DFT results

With r2SCAN+rVV10, we obtain for NiIr7 [P-6m2] a formation energy per atom of 0.03 eV/atom.

With r2SCAN meta-GGA, we obtain for SrCa3Pt [I4mm] a formation energy per atom of -0.49 eV/atom.